SiO₂ (amorphous, surface OH: 4.1 nm⁻²), band of the bend of OH bonded to Si (mixed with the motion of the slab's own bonds; Si-O stretch of OH bonded to Si; the 2nd highest in wavenumber of 3 such; one mode per cell) at the reacting site before the step O-H* + SiMe3(NMe2) → O-SiMe2(NMe2)* + CH4, 1.5 nm² surface cell by r²SCAN+rVV10 (remark: not checked against measurements; one small patch, and a learned potential made the glass; less sure, as it couples to atoms that were held) -> infrared intensity I_⊥ (per cell, field perpendicular to the surface plane) 62 km/mol